MACE-MPA-0 (machine-learned potential) gives monoclinic As₃SbSn₂Zn₂ [C2] a lowest optical phonon frequency at Γ (imaginary shown as negative) of 55.87 1/cm.